Calculated properties

| Crystal | System | Theory | Remark | Height of the crossing point above the initial-state minimum in the configuration coordinate diagram, electron capture at q = 0 [eV] | Electron capture barrier from Marcus theory (initial charge state 0) [eV] | Marcus hole-capture barrier, q = -1 [eV] |
|---|---|---|---|---|---|---|
| zinc oxide | zinc monovacancy next to an indium-on-zinc substitution (V_Zn–In_Zn), N↑ − N↓ equivalent to 1 μB at q = 0 and 0 μB at q = -1 | HISS | such barriers missed their lab check, and real ones can be far lower | 0.22 | 0.32 | 0.03 |